Calculations on the reaction O-H* + SiH(NMe2)3 → O-SiH(NMe2)2* + HNMe2 (SiH(NMe2)3 = tris(dimethylamino)silane) at a full inhibitor layer of (dimethylamino)trimethylsilane (bound by SiMe3(NMe2) + H* → SiC3H9* + C2H7N; 2.8 per nm²) on amorphous SiO2 with 4.1 OH per nm² (1.45 nm² cell, gas at 10 Pa) with transition-state theory on rev-vdW-DF2//r²SCAN+rVV10 (remark: not checked against measurements; a higher saddle may lie on the way; an unconfirmed saddle; one patch of a glass that a learned potential made; the by-product is still bonded; the slab has a lower form; with estimated vibrations) yield a log10 of net reaction events per site per second at 150 °C, disregarding competing reactions of -25.2, a log10 of net reaction events per site per second at 250 °C, disregarding competing reactions of -21.1 and a log10 of net reaction events per site per second at 350 °C, disregarding competing reactions of -18.2.
With harmonic transition-state theory on r²SCAN+rVV10//rev-vdW-DF2, we obtain for Cu(CH₃N(CH₃)CH₂CH(CH₂)O)* → Cu* + CH₃N(CH₃)CH₂CH(CH₂)O* over the Al-terminated θ-CuAl₂ (001) surface (remark: the same calculation in rev-vdW-DF2 missed its lab check on barriers) a log10 of the rate constant of the forward reaction in s⁻¹ at 200 °C of 7.0, a log10 of the rate constant of the forward reaction in s⁻¹ at 300 °C of 8.0 and a log10 of the rate constant of the forward reaction in s⁻¹ at 400 °C of 8.7.
Calculations on a Ga vacancy with added H near the interface of amorphous SiO2 on amorphous InGaZnO4 (model 2) (at a depth of 2.4 Å in amorphous InGaZnO₄ from interface 1) with TASK (remark: one site in one model; a metastable level in HSE06; the defect moves or rebonds away from this site; includes a wider rearrangement of the stack; its depth differs with its charge; the same calculation in HSE06 missed its lab check) yield a thermodynamic charge-state transition energy (0/-1) measured from the valence band top of amorphous InGaZnO₄ of 1.20 eV.
Calculations on monolayer GeS (SnS type) (biaxial strain ε = -2%, relaxation started from a polar configuration) with r²SCAN+rVV10 (remark: not checked against measurements) yield an armchair-direction 2D stress (positive in tension) of -0.89 N/m and an in-plane 2D stress along zigzag (negative if compressive) of -1.64 N/m.
Calculations on chromium at the boron position (Cr_B) in cubic boron monoarsenide (q = +1, S = 2/2, without phonon–carrier scattering, n_def = 1×10²⁰ cm⁻³) with r²SCAN + T-matrix and Boltzmann transport (remark: this method missed its lab check on dopants that give free carriers; leaves out scattering by the defect's spin or reorientation) yield a mean phonon scattering rate at 1.5 THz due solely to defect-induced IFC changes of 0.75 ns⁻¹, a mean phonon scattering rate at 2 THz due solely to defect-induced IFC changes of 2.8 ns⁻¹, a mean phonon scattering rate at 3 THz due solely to defect-induced IFC changes of 43 ns⁻¹, a mean phonon scattering rate at 4 THz due solely to defect-induced IFC changes of 150 ns⁻¹, a mean phonon scattering rate at 6 THz due solely to defect-induced IFC changes of 73 ns⁻¹ and a mean phonon scattering rate at 8 THz due solely to defect-induced IFC changes of 51 ns⁻¹.
With RPBE, we obtain for an Cu adatom at a close-packed step on Cu(100) with Ta at alternate step-edge sites (remark: the added element's arrangement is assumed) an energy change for attachment to the step from the lower terrace, relative to the terrace site of -0.355 eV.
Calculations on one Hf atom on free-standing monolayer h-BN with a single N vacancy (where it lands from above, in a periodic sheet of 71 atoms) with r²SCAN+rVV10 yield an E_HOMO − E_vac (atom side) of -4.05 eV and a lowest unoccupied level relative to vacuum on the atom side of -2.92 eV.
Calculations on a complex of an interstitial hydrogen atom and phosphorus at the carbon position (Hᵢ–P_C) in 4H-carborundum (energetically preferred configuration in each charge state) with HSE06 (remark: the pair may not be bound; not checked against measurements) yield a transition level (2+/0) above Ev of 1.12 eV, a ∂(ε(+2/0) − E_VBM)/∂P of -1 meV/GPa and a pressure coefficient of EC − ε(+2/0) of 3 meV/GPa.
With LAK on r²SCAN geometries, we obtain for an In atom (bonded to 6 O; 3.04 Å from the defect) at interstitial H (charge -1; as a hydroxyl; nearest metals In at 2.5 Å, In at 2.6 Å, In at 2.6 Å, Ga at 2.9 Å and In at 3.0 Å) in amorphous indium gallium zinc oxide with an atomic ratio of In:Ga:Zn = 1:2:1 (remark: such values missed their lab check, which had only other elements; a learned potential made the glass; it may ionize in a larger cell; metals trap two of the electrons, and in HSE06 such forms are almost never as stable as charge +1; includes a lasting rearrangement of the glass) a C_Q(¹¹⁵In) of 97 MHz.
With rev-vdW-DF2 on r²SCAN+rVV10 geometries, we obtain for one Cl atom on free-standing pristine hexagonal bilayer SiO2 (where it lands) a total magnetic moment μ_tot (spin contribution) of 1 μB.
Calculations on the gas-phase reaction AsH2(NEt2) → AsH2(NHEt) + C2H4 with transition-state theory on ωB97M(2)//PBE0-D3(BJ) (remark: not checked against measurements) yield a log10 of the high-pressure-limit rate constant in s⁻¹ at 200 °C of -17.0, a log10 of the high-pressure-limit rate constant in s⁻¹ at 300 °C of -11.6 and a log10 of the high-pressure-limit rate constant in s⁻¹ at 400 °C of -7.9.
Calculations on an Al atom (bonded to 4 N; one of 2 alike) of gaseous tris(dimethylamido)aluminium dimer ([Al(NMe2)3]2) (molecule in isolation) with r²SCAN on r²SCAN+rVV10 geometries yield a net Bader charge of the aluminum atom in the ground state of 2.40 e, a Bader charge on core-ionised Al, counting the hole's positive charge of 2.71 e and a spread of the Al 2p3/2 initial-state shifts across like atoms (highest minus lowest) of 0.20 eV.
Calculations on the reaction Ru(dmbd)(CO)2* + H2 → RuH(CO)2(dmbd·H)* on β-Si3N4(0001) with 6.0 OH and 6.0 NH per nm², carrying the product of Ru(dmbd)(CO)3 → Ru(dmbd)(CO)2* + CO (slab cell with a surface area of 1.50 nm²) with r²SCAN+rVV10 (remark: not checked against measurements; the slab has a lower form) yield a ΔE_rxn (separated reactants → adsorbed products, surface annealed) of -0.63 eV.
Calculations on Ta on Si's site in zinc-blende GeSi (F-43m) (ordered model, charge +1, Ta relaxed off the site, like an interstitial beside a vacancy, no free-carrier scattering, 1e20 defects/cm³, 300 K, relaxation-time approximation) with PBEsol (partly with r²SCAN force constants) + T-matrix and Boltzmann transport (remark: the same calculation in r2SCAN missed its lab check on dopants that give free carriers; from a small supercell, whose images affect the defect strongly; the real, disordered material conducts heat much less well; the force constants are rough) yield an upper cutoff frequency for 50% of the cumulative phonon thermal conductivity of 0.80 THz and a cutoff phonon mean free path for 50% accumulation of κ_lat of 1400 nm.
With r2SCAN, we obtain for AlN in the B4 (wurtzite) structure ((0001) film, +1% biaxial strain, homogeneous polarization switching via the h-BN-like structure) a spontaneous polarization Ps (half the switched charge along c) of 130.0 μC/cm2.
Calculations on a free-standing (101) film of 6 cation layers cut from polar orthorhombic (Pca21) Hf0.5Zr0.5O2 (polar axis c, Hf and Zr in alternate planes, with 3 H2O taken up on each face and 1 × (H⁺ taken off on the positive face and H⁺ added on the negative face) per 37 Å² cell) with HSE06 on r²SCAN+rVV10 geometries (remark: not checked against measurements; sensitive to the arrangement of H; the k-mesh can miss a band edge) yield an ionisation potential at the positive polar surface of 7.65 eV, an ionisation energy at the polarisation's negative face of 6.25 eV, an electron affinity χ of the positively poled surface of 2.28 eV, a P− surface electron affinity of 0.88 eV and a theoretical band gap (counting any surface states) of 5.37 eV.